Calculated properties

NbSe$_{2}$, nanosheet, +1.5% uniaxial strain in its plane, at right angles to a shortest lattice vector by optB88-vdW => frequency of the lowest Γ-point optical mode (negative values denote imaginary frequencies) 121.1 cm⁻¹